Simulation summary

SnSiO₄ [Cmmm], (0 1 0) surface, 13.0 Å film by DFT-PBEsol → ionization energy 7.33 eV
InGaAl₂O₆ [R3], Sn_Al (site 2 of 2), 1 in 8 by vdW-DF-C09 (remark: doubtful: it includes the strain energy of another functional's geometry) → substitution energy 5.42 eV
α-aluminum oxide, W_Al, 1 in 16 by DFT-PBEsol → M_tot per cell 3 μ_B, maximum spin magnetic moment on a single atom 2.038 μ_B
TiNbRu₂ [P4/mmm], (1 1 0) surface, 6.5 Å film by AM05 (remark: doubtful: it includes the strain energy of another functional's geometry) → surface energy γ 2.67 J/m2